{"compound": "amorphous InGaZnO4 (cooled at 3 K/ps)", "system": "Ga atom (bonded to 4 O and 1 H; to 4 O without the defect; 1.78 Å from the defect) at interstitial H (charge -1; as H on metal; nearest metals Zn at 1.7 Å, Ga at 1.8 Å, Ga at 3.0 Å, Zn at 3.3 Å and Ga at 3.3 Å)", "method": "r2SCAN", "remark": "such values missed their lab check; a learned potential made the glass; usually not the lowest form at this charge; includes a lasting rearrangement of the glass; the sign means little, as η is near 1", "C_Q(⁷¹Ga) [MHz]": -13.2, "asymmetry parameter η of the electric field gradient tensor": 0.94}